Within r2SCAN, Ba$_{4}$MgS$_{5}$ (space group R$\bar{3}$m) is found to have a mass per unit volume of 4.106 g/cm3, a mean distance to the closest neighbouring atom of 3.070 Å, an a-axis length of 4.373 Å, a unit cell dimension c of 53.77 Å and a mean bond length between the S site and its 6 nearest neighbours of 3.103 Å.

Ni4SeO3 (space group I-42m) was studied in r2SCAN, where its mass per unit volume equals 6.441 g/cm3, its mean distance to the closest neighbouring atom equals 1.926 Å, its a-axis length equals 4.184 Å, its unit cell dimension c equals 10.65 Å, its average distance from O to its 4 nearest neighbors equals 1.945 Å and its average distance from Se to its 4 nearest neighbors equals 2.145 Å.

Within r2SCAN, HfV$_{2}$Al$_{4}$ (space group I4/mmm) is found to have a mass per unit volume of 5.926 g/cm3, a mean distance to the closest neighbouring atom of 2.595 Å, an a-axis length of 6.538 Å, a unit cell dimension c of 5.091 Å and a mean bond length between the Al site and its 9 nearest neighbours of 2.683 Å.

Within PBEsol, PbZnSnS$_{3}$ (space group P3m1) is found to have a mass per unit volume of 6.225 g/cm3, a mean distance to the closest neighbouring atom of 2.687 Å, an a-axis length of 3.905 Å, a unit cell dimension c of 9.848 Å and a mean bond length between the Zn site and its 6 nearest neighbours of 2.619 Å.

NaLu$_{2}$NbO$_{6}$ (space group R3) was studied in r2SCAN, where its mass per unit volume equals 7.100 g/cm3, its mean distance to the closest neighbouring atom equals 2.065 Å, its a-axis length equals 5.548 Å, its unit cell dimension c equals 14.79 Å and its mean bond length between the Na site and its 3 nearest neighbours equals 2.281 Å.

Na$_{2}$H$_{4}$O$_{2}$BrI (space group Pmm2) was studied in r2SCAN, where its mass per unit volume equals 2.757 g/cm3, its mean distance to the closest neighbouring atom equals 1.561 Å, its a-axis length equals 4.403 Å, its b lattice parameter equals 7.015 Å, its unit cell dimension c equals 5.631 Å and its average distance from Na to its 2 nearest neighbors equals 2.372 Å.

Within r2SCAN, La$_{4}$Au$_{2}$Zn$_{5}$Ag (space group Fmm2) is found to have a mass per unit volume of 8.213 g/cm3, a mean distance to the closest neighbouring atom of 2.838 Å, an a-axis length of 7.550 Å, a b lattice parameter of 9.275 Å, a unit cell dimension c of 15.99 Å and an average distance from Ag to its 3 nearest neighbors of 2.693 Å.

Within r2SCAN, IrCu$_{3}$ (space group Pm$\bar{3}$m) is found to have a mass per unit volume of 13.00 g/cm3, a mean distance to the closest neighbouring atom of 2.586 Å, an a-axis length of 3.657 Å and a mean bond length between the Ir site and its 12 nearest neighbours of 2.586 Å.

Y6SbO12 (space group R-3) was studied in r2SCAN, where its mass per unit volume equals 5.455 g/cm3, its mean distance to the closest neighbouring atom equals 2.128 Å, its a-axis length equals 9.803 Å, its unit cell dimension c equals 9.297 Å and its mean bond length between the Sb site and its 6 nearest neighbours equals 2.003 Å.

Within r2SCAN, LuScTa$_{2}$O$_{8}$ (space group C2) is found to have a mass per unit volume of 8.606 g/cm3, a mean distance to the closest neighbouring atom of 1.946 Å, an a-axis length of 6.831 Å, a b lattice parameter of 10.71 Å, a unit cell dimension c of 4.979 Å and a conventional-cell β of 131.2 °.

Within HSE06, Mg$_{3}$Zn$_{3}$S$_{2}$Se$_{2}$Te$_{2}$ (space group C2) is found to have a mass per unit volume of 4.053 g/cm3, a mean distance to the closest neighbouring atom of 2.495 Å, an a-axis length of 5.912 Å, a b lattice parameter of 17.50 Å, a unit cell dimension c of 5.913 Å and a conventional-cell β of 90.23 °.

BaAuGe3 (space group I4mm) was studied in r2SCAN, where its mass per unit volume equals 8.070 g/cm3, its mean distance to the closest neighbouring atom equals 2.794 Å, its a-axis length equals 4.689 Å, its unit cell dimension c equals 10.34 Å and its average distance from Ge to its 4 nearest neighbors equals 2.672 Å.